Within optPBE-vdW, the (010) surface of KAuSe in Cmcm (12.2 Å film) is found to have an electron affinity χ of 2.72 eV.
Within HISS+SOC, monoclinic Zn$_3$SeTe$_2$(010) surface in Cc, #9 (12.6 Å film) is found to have an electron affinity χ of 3.28 eV.
A sheet of AsSBr in P21/m (2 layers) was studied in HISS, where its electron affinity χ equals 4.66 eV.
Within GGA-PBEsol, Te$_{\mathrm{Se}}^{0}$ in a sheet of In$_2$TeSe (36-atom cell) (remark: doubtful) is found to have an electron affinity χ of 4.37 eV.
Within HSE12s, the (010) surface of Cd4SSe3 in C2/m (7.9 Å film) (remark: doubtful: this k-mesh is coarse for a metal) is found to have an electron affinity χ of 4.64 eV.
Within r²SCAN+rVV10, rhombohedral Cd$_2$Mg$_2$S$_3$Te(11$\bar{2}$0) surface in R3m, #160 (10.5 Å film) is found to have an electron affinity χ of 3.87 eV.
Within HSE, the (110) surface plane of monoclinic indium bismuth oxide (In$_2$BiO$_5$) in C2/c, #15 (10.0 Å film) (remark: doubtful: the cells may differ in a second way, such as a distortion that only some of them made, so their differences needn't come from the stated change) is found to have an electron affinity χ of 5.18 eV.
A sheet of SiSe in Cmc21 (1 layer) was studied in vdW-DF-cx, where its electron affinity χ equals 4.00 eV.
The (110) surface plane of monoclinic lithium calcium bromide (Li$_2$CaBr$_4$) in C2/m, #12 (8.1 Å film) was studied in LAK, where its electron affinity χ equals 2.42 eV.
The (100) surface plane of tetragonal rubidium potassium calcium hydride (RbKCaH$_4$) in I4mm, #107 (6.6 Å film) was studied in DFT-LDA, where its electron affinity χ equals 1.19 eV.
Within PBEsol+D3(BJ), tetragonal Sn$_2$GeSi(110) surface in I$\bar{4}$2d, #122 (4.3 Å film, hydrogen-capped) is found to have an electron affinity χ of 3.22 eV.
Within rev-vdW-DF2, Te substituting for Se (site 1 of 3) in a sheet of Hf2SSe3 (1 in 18) is found to have an electron affinity χ of 5.17 eV.
Within MGGAC, a sheet of TeSe2 in R-3m (2 layers) is found to have an electron affinity χ of 5.04 eV.
Within HLE16, the (110) surface of Cu2HfSe3 in C2/m (7.5 Å film) is found to have an electron affinity χ of 5.24 eV.
Within N12-SX, Va$_{\mathrm{Cl}}^{0}$ in a sheet of cobalt chloride (CoCl$_3$) (32-atom cell) (remark: doubtful: the run may have ended in a false, metastable or unconverged electronic or spin state) is found to have an electron affinity χ of 4.70 eV.
The (10-10) surface of Zn3Se2Te in P63mc (7.1 Å film) was studied in r²SCAN, where its electron affinity χ equals 3.56 eV.
Within GGA-PBEsol, rhombohedral Al$_4$GaN$_2$As$_3$(11$\bar{2}$0) surface in R3m, #160 (3.7 Å film) (remark: doubtful: the cells may differ in a second way, such as a distortion that only some of them made, so their differences needn't come from the stated change) is found to have an electron affinity χ of 3.71 eV.
The (11$\bar{2}$0) surface plane of trigonal scandium indium nitride (ScInN$_2$) in P3m1, #156 (8.9 Å film) was studied in r²SCAN, where its electron affinity χ equals 3.32 eV.
Within r²SCAN, the (110) surface of In2GaAlSe6 in C2/c (8.7 Å film) is found to have an electron affinity χ of 4.36 eV.
Within HSE, trigonal ZnCd$_2$SSe$_2$(11$\bar{2}$0) surface in P3m1, #156 (4.1 Å film) is found to have an electron affinity χ of 3.41 eV.
A sheet of AgCrP2S6 in P2/c (1 layer) was studied in DFT-LDA (remark: not the ground state), where its electron affinity χ equals 5.12 eV.
Within r²SCAN, orthorhombic HgCd$_2$S$_2$Se(010) surface in Imm2, #44 (6.3 Å film) is found to have an electron affinity χ of 4.24 eV.
The (11$\bar{2}$0) surface plane of rhombohedral zirconium nitride (Zr$_3$N$_4$) in R$\bar{3}$m, #166 (8.5 Å film) was studied in HSE, where its electron affinity χ equals 1.94 eV.
Within r²SCAN+rVV10, the (11$\bar{2}$0) surface plane of trigonal zinc hafnium nitride (ZnHfN$_2$) in P3m1, #156 (8.1 Å film) is found to have an electron affinity χ of 2.18 eV.
The (100) surface plane of tetragonal sodium aluminum selenide (NaAlSe$_2$) in I4/mcm, #140 (15.1 Å film) was studied in r²SCAN, where its electron affinity χ equals 3.39 eV.
Within GGA-PBEsol, the (100) facet of Al₂GaInP₄ in I4̄2m (8.4 Å film) is found to have an electron affinity χ of 4.27 eV.
Within r²SCAN+rVV10, the (010) surface plane of monoclinic nickel tungsten oxide (NiWO$_4$) in P2/c, #13 (16.9 Å film) (remark: not the ground state) is found to have an electron affinity χ of 6.18 eV.
A sheet of SrThBr6 was studied in r²SCAN, where its electron affinity χ equals 4.12 eV.
Within r²SCAN, the (110) surface plane of orthorhombic potassium indium selenide (KInSe) in Cmcm, #63 (11.8 Å film) is found to have an electron affinity χ of 3.71 eV.
The (100) surface of BeZn4Se3Te2 in Imm2 (8.1 Å film) was studied in r²SCAN, where its electron affinity χ equals 3.34 eV.
Within r²SCAN, the (100) surface of Pb2Cd2SnSe5 in R-3m (10.7 Å film) is found to have an electron affinity χ of 4.15 eV.
Within HSE, monoclinic BiCaO$_2$Cl(010) surface in P2$_1$/m, #11 (8.2 Å film) is found to have an electron affinity χ of 2.20 eV.